First-principles data

- hydroxylated MgO(111) substrate with 13.1 × 10¹⁴ bridging OH groups/cm², Al atom (bonded to 3 C, and to O of the surface) of intact adsorbed AlMe3, surface concentration Γ = 1.09 nm⁻²: HSE06 ΔSCF on r2SCAN+rVV10 geometries (remark: its lab check passed, but had no case like this; its calibration, in a metal, may not carry over) Al 2p3/2 core-electron binding energy (CEBE) from the adsorbate-free substrate's vacuum level on a scale anchored to one measured line 75.44 eV
- aqueous conversion of [In(C2H3O2)(OH)(H2O)4]⁺ (octahedral, singlet, ligand bound by 1 carboxyl O) to [In(C2H3O2)(OH)(H2O)3]⁺ (octahedral, singlet, ligand bound by 2 carboxyl O), balanced by liquid water; ligand, in any protonation state: acetate: ωB97M-V/SMD//B3LYP-D4 with no outer waters (remark: not checked against measurements) Gibbs energy change under standard-state conditions at 25 °C -5.4 kJ mol⁻¹
- reaction Ru(C6H6)(chd)* → Ru(cyclo[CH2CHCHCHCHCH])(C6H6)* + H* on Ru(10-15), chd: 1,3-cyclohexadiene: harmonic transition-state theory on rev-vdW-DF2 (remark: this method missed its lab check on barriers; DFT didn't follow the whole path) log10 of the forward rate constant in s⁻¹ at 200 °C 8.7, log10 of the forward rate constant in s⁻¹ at 300 °C 9.4, log10 of the forward rate constant in s⁻¹ at 400 °C 9.9, log10 of the reverse rate constant in s⁻¹ at 300 °C, per site at unit coverages -9.1, log10 of the reaction probability per gas-surface collision at 300 °C 0.0
- gaseous Cu(acac)(C2H4), name: (acetylacetonato)(ethylene)copper: binary-encounter-Bethe (BEB) theory on Hartree-Fock orbitals with an ωB97M-V threshold (remark: not checked against measurements; Hartree-Fock's electronic state may differ from DFT's) maximum total EI cross section 20.6 Å², electron energy at the ionization cross section maximum 93 eV